Computed values

We ran GGA-PBEsol on neutral F_i in AlIn2Sb3 in No. 156 (24-atom cell, chemical potentials of the pure elements) and found that its formation enthalpy is -3.20 eV.
We ran GGA-PBE on the (100) face of NbTiSi2 in No. 71 (3.6 Å thick film) and found that its density of states within about 0.2 eV of the Fermi energy is 1.154 states/eV per atom.
We ran LDA on the (010) face of β-silver telluride (6.6 Å thick film) (remark: doubtful: it includes the strain energy of another functional's geometry) and found that its surface energy σ is 0.42 J m⁻².
When PbZnCu2S4 in No. 82 is calculated with r²SCAN, the density of states within about 0.2 eV of the Fermi energy is 0.309 states/eV per atom.
When the (10-10) face of PtMg2Si in No. 194 (11.1 Å thick film) is calculated with GGA-PBEsol, the work function Φ is 3.79 eV.
We ran MACE-MPA-0 (machine-learned potential) on ZnMgSiGeO6 in No. 146 and found that its C44 is 45.80 GPa, its maximum zone-centre phonon frequency ω_max of the modelled cell is 709.1 cm⁻¹, its Poisson's ratio from the Hill-averaged bulk and shear moduli is 0.298, its longitudinal sound speed in the polycrystalline material is 7.331 km s⁻¹, its polycrystalline transverse sound velocity is 3.933 km s⁻¹ and its θD from the mean sound velocity is 613.0 K.
When the (010) face of SnGeS2 in No. 8 (3.9 Å thick film) is calculated with revPBE, the CBM depth below vacuum is 3.49 eV.
We ran GGA-PBE on Sr2TiPbO6 in P4mm and found that its density is 6.023 g/cm³, its average distance from each atom to its closest neighbor is 2.086 Å, its lattice parameter along the a axis is 5.722 Å and its mean Sr–neighbor distance (12 nearest neighbors) is 2.985 Å.
When the (100) face of SnPbSe2 in No. 129 (6.5 Å thick film) is calculated with LDA, the ionization potential (IP) is 4.81 eV.
We ran SCC-DFTB (tight binding) on the (311) face of silver (12.5 Å thick film) and found that its density of states within about 0.2 eV of the Fermi energy is 0.315 states/eV per atom.
We ran HSE06@PBE on neutral P_As in Al2PAs in No. 156 (supercell size: 36 atoms) and found that its computed maximum bandgap in the neighbourhood of the Fermi energy is 2.427 eV and its computed energy separation between the highest filled and lowest empty states is 2.427 eV.
When the (110) face of tetragonal silicon disulfide (17.1 Å thick film) is calculated with GGA-PBEsol, the ionization potential (IP) is 6.37 eV.
When the (111) surface of PdTe2 in Pa-3 (3.8 Å film) is calculated with r²SCAN (remark: doubtful), the work function Φ is 4.91 eV.
When AgSe3 in No. 229 is calculated with revPBE+D3(BJ), the Poisson's ratio from the Hill-averaged bulk and shear moduli is 0.358, the longitudinal sound speed in the polycrystalline material is 4.073 km s⁻¹, the polycrystalline transverse sound velocity is 1.918 km s⁻¹ and the θD from the mean sound velocity is 235.6 K.
When a (010)-cut slab of MoTi (≈12-Å-thick layer, film plane {110} in the underlying cubic frame, outermost Ti exchanged for Ta) is calculated with optB88-vdW, the work function Φ is 4.49 eV.
We ran GGA-PBEsol on As_S (site 1 of 6) in ZnCdS2 in No. 156 (doped with 16.7% arsenic) and found that its computed energy separation between the highest filled and lowest empty states is 0.000 eV.
We ran PBE+D3 on the (110) face of aluminum antimonide (10.9 Å thick film) (remark: doubtful: it includes the strain energy of another functional's geometry) and found that its surface energy σ is 0.75 J m⁻².
We ran PET-OMat-S+D3(BJ) (machine-learned potential) on SnZrS4 in No. 10 and found that its lowest q = 0 optical phonon frequency ν_opt (minus sign if imaginary) is 50.03 cm⁻¹.
When the (100) face of Ni6Co in No. 12 (5.0 Å thick film) is calculated with GGA-PBEsol, the average distance from each atom to its closest neighbor is 2.383 Å, the film thickness t from the outermost nuclear positions is 4.036 Å and the smallest interatomic separation is 2.360 Å.
We ran WC on Pb_Sb (5-fold site) in Pd2LaSb2 in No. 129 (doped with 25% lead) and found that its density of states within about 0.4 eV of the Fermi energy is 0.445 states/eV per atom.
When As_Ge (site 3 of 3) in Pd4GeSi in No. 174 (substitution level 1/6) is calculated with r²SCAN, the density of states within about 0.4 eV of the Fermi energy is 0.210 states/eV per atom.
We ran LDA on the (001) surface of alpha-cristobalite-like CO2 in P41212 (16.9 Å film) (remark: doubtful: it includes the strain energy of another functional's geometry) and found that its surface energy σ is -0.13 J m⁻².
When a two-dimensional crystal of bismuth(III) sulfide in No. 166 (1-layer slab) is calculated with HSE06@PBE, the ionization potential (IP) is 6.79 eV.
When the (0001) face of hcp magnesium in No. 194 (15.4 Å thick film) is calculated with GGA-PBEsol, the surface energy σ is 0.59 J m⁻². When Mg (P63/mmc) is measured, the mean surface energy is 0.79 J/m².